Computed values

Within r2SCAN+rVV10, the reaction O-H* + Ru(tmm)(CO)3 → O-Ru(CO)3(tmm·H)* (Ru(tmm)(CO)3 = tricarbonyl(trimethylenemethane)ruthenium) at a full inhibitor layer of methanesulfonic acid (bound by MeSO3H + OH* → CH3SO3* + H2O; 0.7 per nm²) on model SiOCH: methylated a-SiO$_2$, 2.8 Si-CH$_3$ nm⁻², 1.4 OH nm⁻² (1.45 nm² supercell) (remark: one patch of a glass that a learned potential made; the slab may have a lower form) is found to have a Bader net atomic charge of the reacting O at the saddle point of -1.45 e, a Bader net atomic charge of the reacting H at the saddle point of 0.51 e, a Bader net atomic charge of the reacting Ru at the saddle point of 0.99 e and a Bader net atomic charge of the reacting C at the saddle point of -0.17 e.